Computed values

[HSE06 hybrid DFT] Ba2HfZrO6 [Fm-3m], -1% isotropic strain within the (001) plane: calculated E_g = 4.91 eV
[DFT (PBEsol)] MnCo2In3 [P4/mmm]: lattice parameter a = 3.017 angstrom, c-axis lattice parameter = 10.01 angstrom, theoretical density = 9.426 g/cc, mean nearest-neighbour (NN) spacing = 2.685 angstrom, average distance d_avg from In to the 8 nearest atoms = 2.710 angstrom